DFT results

InAl5P2As4 [P3m1, no. 156] | HSE06 hybrid DFT | volume: 22.9 Å³/atom
FeCo4Ni [P6/mmm, no. 191] | PET-OMat-S (machine-learned potential) | volume: 11.1 Å³/atom
Sn5Ge6C [Pm, no. 6] | PET-OMAD-S (machine-learned potential) | lowest optical phonon at the zone centre (negative if imaginary): 22.71 cm⁻¹
FeNi5As [P4/mmm, no. 123] | PET-OMat-S (machine-learned potential) (remark: without LO-TO splitting) | highest zone-center phonon frequency: 293 cm-1
Mn2CoCd [F-43m, no. 216] | WC (remark: not the ground state) | net magnetic moment: 1.85 μB/atom
Ba2Bi2O5 [P21/c] | r2SCAN meta-GGA | volume: 18.8 Å³/atom
ScAl2BP4 [Imm2, no. 44] | GGA-PBEsol | density of states within about 0.2 eV of the Fermi level: 0.252 states/eV per atom
Ta2Au3 [I4/mmm, no. 139] | r2SCAN meta-GGA | formation energy: -0.07 eV/atom
Ca2Y3LuO8 [Cm] | GGA-PBEsol | mean electron effective mass: 0.80 m_e
MnTiBr6 [R-3, no. 148] | HSE06 hybrid DFT | largest spin moment on one atom: 4.546 μB
ordered RbTe0.5Se0.5S2 [P1, no. 1], +1.2% [001] uniaxial strain | HSE06 hybrid DFT (remark: doubtful) | hole mass (harmonic mean over directions): 1.653 m_e
CoZrO3 [R-3] | MACE-MPA-0 (machine-learned potential) | lowest optical phonon at the zone centre (negative if imaginary): 132.2 cm⁻¹
Cd2Ga2Sn3 [P-1, no. 2], 50% unlike-species pairs, P-1 ordering | HSE06 hybrid DFT | computed band gap: 0.00 eV
Ag2HfS2Se [C2/m, no. 12] | r2SCAN meta-GGA (remark: doubtful) | hole mass (harmonic mean over directions): 0.609 m_e
Cu2SnSe2Te [Cmc21, no. 36], pressurized to 0.5 GPa | GGA-PBEsol | volume: 24.2 Å³/atom
LiCd2AlSe4 [I-4, no. 82] | PET-MAD-S 1.6 (machine-learned potential) | bulk modulus: 44 GPa
Ta2VO6 [P42/mnm], +1% biaxial strain in the (001) plane | r2SCAN meta-GGA (remark: not the ground state) | lattice constant a: 4.827 Å | lattice constant c: 9.061 Å | density: 8.005 g/cm³ | mean distance to the nearest neighbour: 2.001 Å | shortest distance from Ta to its first shell of neighbours: 1.980 Å | longest distance from Ta to its first shell of neighbours: 2.014 Å; vs experimental value: unstrained Ta2VO6 (trirutile, P42/mnm): a = 4.758, c = 9.159 Å
Ti3W3CN5 [P3m1, no. 156] | r2SCAN meta-GGA | formation energy: -0.87 eV/atom
MnGeO3 [R32, no. 155] | r2SCAN meta-GGA (remark: not the ground state) | density: 5.646 g/cm³ | mean distance to the nearest neighbour: 1.946 Å | lattice constant a: 5.166 Å | lattice constant c: 13.40 Å | mean distance from the Mn site to its 6 nearest neighbours: 2.185 Å; vs experimental value: MnGeO3 (orthopyroxene, Pbca): density 4.777 g/cm³ (calculated from lattice constants, X-ray diffraction)
RbMgBiCl6 [P312, no. 149], pressurized to 3 GPa | GGA-PBEsol | onset of strong absorption (10 per μm): 4.020 eV | reflectance at 589 nm: 12.49 % | refractive index at 589 nm: 2.093 | extinction coefficient at 589 nm: 0.000 | refractive index at 193 nm: 1.418 | extinction coefficient at 193 nm: 0.744
Ti2NbAl9 [C2/m, no. 12] | PET-MAD-S 1.6 (machine-learned potential) | bulk modulus: 106 GPa
WCo3 [P4/mmm, no. 123] | PBEsol+SOC | net magnetic moment: 0.88 μB/atom
MgZn2F6 [P-31m, no. 162] | RPA@r2SCAN (remark: doubtful: it includes the strain energy of another functional's geometry) | formation energy: -2.95 eV/atom
cubic perovskite LaCuO3 | TPSS | density of states within about 0.2 eV of the Fermi level: 0.227 states/eV per atom